ScInN$_{2}$ in P$\bar{4}$m2 (1/1 SL) was studied in SevenNet-0 (machine-learned potential), where its E$_{f}$ equals -0.83 eV per atom.

YSiGe in P2/c (2/2 SL) was studied in mBEEF (remark: doubtful: it includes the strain energy of another functional's geometry), where its E$_{f}$ equals -0.49 eV per atom.